{"compound": "thallium tetrachloroaurate", "space_group": "C2/c", "method": "r2SCAN+rVV10 shifted to the HSE06 gap", "theoretical E_onset − E_g [eV]": 0.09, "E_onset (direct absorption, α = 10/μm) [eV]": 3.05, "α at 589 nm (direct transitions only) [per μm]": 0.00, "limiting efficiency of a 0.5-micrometre-thick solar cell based on the direct absorption spectrum [%]": 10.6}
{"compound": "CdC6O4Cl2·3H2O", "space_group": "C2/c", "method": "r2SCAN+rVV10 shifted to the HSE06 gap", "theoretical E_onset − E_g [eV]": 0.15, "E_onset (direct absorption, α = 10/μm) [eV]": 3.04, "α at 589 nm (direct transitions only) [per μm]": 0.00, "limiting efficiency of a 0.5-micrometre-thick solar cell based on the direct absorption spectrum [%]": 11.8}
{"compound": "In2UMoO8", "space_group": "Cmmm", "method": "r2SCAN+U shifted to the HSE06 gap", "theoretical E_onset − E_g [eV]": 0.20, "E_onset (direct absorption, α = 10/μm) [eV]": 3.56, "α at 589 nm (direct transitions only) [per μm]": 1.2, "limiting efficiency of a 0.5-micrometre-thick solar cell based on the direct absorption spectrum [%]": 14.9}
{"compound": "RbK2CoO4", "space_group": "I-42m", "method": "r2SCAN+U shifted to the HSE06 gap", "theoretical E_onset − E_g [eV]": 0.02, "E_onset (direct absorption, α = 10/μm) [eV]": 2.47, "α at 589 nm (direct transitions only) [per μm]": 0.00, "limiting efficiency of a 0.5-micrometre-thick solar cell based on the direct absorption spectrum [%]": 13.8}
{"compound": "C14H14ClNO4", "space_group": "P-1", "method": "r2SCAN+rVV10 shifted to the HSE06 gap", "theoretical E_onset − E_g [eV]": 0.04, "E_onset (direct absorption, α = 10/μm) [eV]": 2.86, "α at 589 nm (direct transitions only) [per μm]": 0.00, "limiting efficiency of a 0.5-micrometre-thick solar cell based on the direct absorption spectrum [%]": 7.9}
{"compound": "Ca2ScMoO6", "space_group": "C2/m", "method": "r2SCAN+U shifted to the HSE06 gap", "theoretical E_onset − E_g [eV]": 1.14, "E_onset (direct absorption, α = 10/μm) [eV]": 3.24, "α at 589 nm (direct transitions only) [per μm]": 0.60, "limiting efficiency of a 0.5-micrometre-thick solar cell based on the direct absorption spectrum [%]": 9.7}
{"compound": "Dy5Ho3N8", "space_group": "R-3m", "method": "r2SCAN shifted to the HSE06 gap", "remark": "4f levels left out", "theoretical E_onset − E_g [eV]": 0.32, "E_onset (direct absorption, α = 10/μm) [eV]": 1.33, "α at 589 nm (direct transitions only) [per μm]": 21, "limiting efficiency of a 0.5-micrometre-thick solar cell based on the direct absorption spectrum [%]": 21.7}
{"compound": "CuInHfSe3", "space_group": "Cmcm", "method": "r2SCAN shifted to the HSE06 gap", "theoretical E_onset − E_g [eV]": 0.09, "E_onset (direct absorption, α = 10/μm) [eV]": 2.26, "α at 589 nm (direct transitions only) [per μm]": 6.4, "limiting efficiency of a 0.5-micrometre-thick solar cell based on the direct absorption spectrum [%]": 30.4}